Computed values

PBEsol0 predicts that La₂CrMoO₈ (space group C2) (+2% uniaxial strain along [001]) has a calculated Eg of 2.63 eV. PBEsol+D3(BJ) gives BaMg₂S₃ (space group P-3m1) a calculated Eg of 1.37 eV.